First-principles data

vanadium-doped SnO2 (space group P42/mnm) with 4.17% of the tin substituted (1.1×10²¹ dopant atoms/cm³), periodically doped with neutral impurities, r2SCAN cell parameters from before doping, excluding SOC
functional: r²SCAN
remark: not checked against measurements
mean energy of the lowest majority-spin V d level in the conduction band (above the valence band edge): 2.28 eV
bottom of the lowest majority-spin V d level in the conduction band (above the valence band edge): 2.14 eV
top of the lowest majority-spin V d level in the conduction band (above the valence band edge): 2.41 eV
filling of the lowest majority-spin V d level in the conduction band: 0.0 %
share on V of the lowest majority-spin V d level in the conduction band: 82 %